Computed values

## dissociation of adsorbed Al(CH3O)I2 into Al(CH3O)I* and I* on Al-terminated ZrAl3(110) (D0₂₃ structure)
rev-vdW-DF2 results
remark: this method missed its lab check
activation energy from the adsorbed reactant: 0.05 eV
saddle-point energy with respect to the gaseous reactant: -3.00 eV